Calculated properties

| Compound | Space group | Case | Theory | Remark | Result |
|---|---|---|---|---|---|
| the reaction N2* → 2 N* on Mo(110) | - | - | rev-vdW-DF2 | this method missed its lab check | activation energy from the adsorbed reactant 0.62 eV; transition-state level on the energy profile, with the gas-phase reactant as zero -0.99 eV |
| amorphous oxide of In and Zn in the atomic ratio 1:3 | - | In atom (with a share of the trapped electrons; neighbours O at 2.08, 2.16 and 2.20 Å; nearest metal Zn at 2.57 Å; 4.0 Å from the defect) at interstitial H (charge -1; as a hydroxyl; nearest metals Zn at 2.2 Å, Zn at 2.3 Å, Zn at 2.4 Å, Zn at 2.6 Å and In at 2.8 Å) | LAK on r2SCAN geometries | such values missed their lab check, which had only other elements; a learned potential made the glass; it may ionize in a larger cell; metals trap two of the electrons, and in HSE06 such forms are almost never as stable as charge +1 | ¹¹⁵In C_Q -409 MHz; electric field gradient asymmetry parameter 0.58 |
| InCp adsorbed on α-cristobalite SiO2(101) with 4.9 single silanols per nm² | - | coverage 0.61 per nm², intact | HSE06-D3//r2SCAN+rVV10 | the same calculation in r2SCAN+rVV10 missed its lab check | adsorbate binding energy E_b (more negative = stronger binding) -0.68 eV |
| tantalum | #229 | migration of the Cu interstitial | PBEsol on r2SCAN geometries | not checked against measurements; activation energies built on it missed their lab check | E_m (3D) 0.03 eV |
| platinum | #225 | unsupported Ø 1.25 nm nanowire with [111] axial orientation, made, 55 atoms per repeat | r2SCAN on rescaled PBEsol geometries | not checked against measurements | per-atom excess energy E_exc vs. bulk (0 K) 0.634 eV per atom; excess energy per unit nominal surface area at 0 K 2.08 J/m^2 |
| H2(a) → 2 H(a) over Rh(111) predosed with Cl to 7.0 atoms/nm² | - | 1.01 nm² cell | harmonic transition-state theory on r2SCAN+rVV10//rev-vdW-DF2 | the same calculation in rev-vdW-DF2 missed its lab check on clean surfaces' barriers; the slab's lower magnetic state isn't used | log10 k_f(200 °C) in s⁻¹ 10.3; log10 k_f(300 °C) in s⁻¹ 10.2; log10 k_f(400 °C) in s⁻¹ 10.2; log10 of the site-normalized backward rate constant in s⁻¹ at unit coverages, 300 °C 7.8; log10(s_r) at 300 °C, with s_r the reactive sticking coefficient without blocking by the layer -1.8 |
| amorphous La2Si2O7 | - | reaction La-O + H2O → La-OH + H-O of one molecule with one La-O bond, at one 2.43 Å bond picked as typical, with the attacked La bonded to 8 O, and the leaving O to 1 Si and 2 La at angles of 108° and 157° to the bond | r2SCAN+rVV10 | a learned potential made the glass; other bonds change too | zero-point vibrational energy correction for the pre-reactive complex with respect to the separated molecule and glass 0.11 eV; ΔE_ZPE for the reaction (starting from the free gas and the empty glass) 0.09 eV |
| monoclinic (P21/c) Hf0.5Zr0.5O2 with S on 3.12% of the anion sites | - | stress-free, one quasi-random Hf16Zr16O62S2 cell | r2SCAN+rVV10 | not checked against measurements | polycrystalline bulk modulus in the Hill approximation 181 GPa; isotropic aggregate shear modulus, (G_V + G_R)/2 98 GPa |